| compound | symmetry | theory | remark | result | experiment |
|---|---|---|---|---|---|
| calcite-type iron borate | - | optB86b-vdW | in its own antiferromagnetic order | net magnetic moment μ 0.00 μB per atom | - |
| Fe2Ge3 | P-4c2 | revTPSS | - | spin magnetic moment μ_S on the iron atom 0.44 Bohr magnetons | - |
| Ga4SnS7 | Pc | revPBE+D3 | D3 may have made this false | E_form -0.70 eV/atom | - |
| hcp zinc | P6_3/mmc | LAK | without LO-TO splitting | maximum zone-center phonon frequency (no LO-TO splitting) 172 1/cm | highest zone-centre phonon 4.57 THz (hcp, 80 K, Γ3+ mode) |